First-principles data

We ran DD-PBE0 on HSE06 geometries on a nickel atom occupying an aluminum lattice site (NiAl) in w-AlN (charge 0, spin 3/2, about C3v symmetry, nucleus: Al with 4 N at 1.89 to 1.90 Å, 3.07 Å from the atom with the most spin, mean of 3 alike) and found that its quadrupole coupling eQVzz/h of ²⁷Al is 1.80 MHz and its net spin on the atom (in its Voronoi cell) is 0.006 electrons. We ran HSE06 on r²SCAN geometries on an O atom (bonded to 1 In, 1 Ga and 1 Zn; to 2 In, 1 Ga and 1 Zn without the defect; 2.43 Å from the defect) at an O vacancy (charge 0; the missing O was bonded to 2 In and 1 Zn; nearest metals In at 1.9 Å, Zn at 2.3 Å, Zn at 2.6 Å, In at 2.7 Å and Zn at 3.2 Å) in amorphous mixed oxide of indium, gallium and zinc in the atomic proportions 2:1:2 (remark: such values missed their lab check; a learned potential made the glass; it may ionize in a larger cell) and found that its quadrupole coupling C_Q of ¹⁷O is 4.47 MHz. When nickel at an interstitial site (Ni_i) in α-Al2O3 (charge +2, spin 1, about S6 symmetry, nucleus: Al with 6 O at 1.81 to 2.08 Å, 2.83 Å from the atom with the most spin, mean of 6 alike) is calculated with PBEsol on HSE06 geometries (remark: the isotropic part lacks core polarization), the isotropic ²⁷Al hyperfine coupling a is -1.11 MHz and the axial ²⁷Al hyperfine coupling b (A∥ = a + 2b) is 0.71 MHz. We ran r²SCAN+rVV10 on ZrSSe (S-Zr-Se upward) on HfSe2, AbC AcB stacked heterobilayer (site order bottom to top, uppercase = anion, coherently strained layers) (remark: not checked against measurements) and found that its interlayer spacing between the facing atomic planes is 3.135 Å, its electrostatic potential step (vacuum above minus below) is -51.3 mV, its interlayer shear mode of rigid layers is 12.8 cm-1, its interlayer breathing mode of rigid layers is 29.9 cm-1 and its electron transfer from the lower layer to the upper is -0.11 ×10¹² cm⁻². When the reaction Hf* + 4 Cl* + 3 H2O(g) → Hf vacancy + HfCl(OH)3(g) + 3 HCl(g) at a top Hf atom (originally bonded to 4 O and 3 Cl) on chlorine-terminated m-HfO2(-111) with a Cl surface density of 9.2 nm⁻² (cell area 1.31 nm²) is calculated with r²SCAN+rVV10 (remark: this method missed its lab check on which materials etch; includes the strain of a crowded layer; may include a rearrangement of the surface), the overall reaction energy per atom removed is 2.48 eV. When the band of the bend of GeH bonded to three Ge (one mode per cell) at the reacting site after the step SiH2Cl2(g) → SiHCl2* + H* (at the two atoms of one dimer (bare Ge and bare Ge)) on clean Ge(001)-2×1 (2.6 nm² cell) is calculated with PBEsol (remark: not checked against measurements; the product may have lower forms; rough, from few k-points), the infrared intensity (per cell, summed over both in-plane directions) is 270 km/mol. We ran r²SCAN+rVV10 on the band of the bend of SiH bonded to three Si (4 modes per cell) beside the reacting site before the step AsH3(g) → AsH2* + H* (at two bonded surface atoms (bare Si and bare Si)) on otherwise hydrogen-terminated Si(110) surface (simulation cell of 1.3 nm²) and found that its harmonic wavenumber of the band's lowest mode is 617 cm-1 and its harmonic wavenumber of the band's highest mode is 636 cm-1. We ran dielectric-dependent r²SCAN hybrid on r²SCAN geometries on Si dopant on the C lattice site at the Shockley partial with 90° between its line and Burgers vector in C [#227] (Burgers vector 1/6⟨112⟩, line along ⟨110⟩, glide plane (111), core structure: glide set, with the double-period reconstruction, one defect per 10.1 Å of line) (remark: the same calculation in r2SCAN missed its lab check in Si) and found that its binding energy to the dislocation (positive if they attract, charge 0) is 2.67 eV.